PBE gives the (10-10) surface of TiNi2Al3 in P-3m1 (7.2 Å film) a density of states within about 0.2 eV of the Fermi level of 0.886 states/eV per atom.